First-principles data

crystal, space group, method, tuned amount of Fock exchange in the short range [%], Wannier function spread (tuning orbital) [Å²]
Al2SiTe, I-42d, an optimally tuned hybrid (PBE-based), 23.7, 4.07
chalcopyrite AlLiTe2, -, an optimally tuned hybrid (PBE-based), 40.4, 2.79
K2O11Ta4, R-3c, an optimally tuned hybrid (PBE-based), 23.7, 1.16
AlIn3N4, Cm, an optimally tuned hybrid (PBE-based), 17.7, 2.13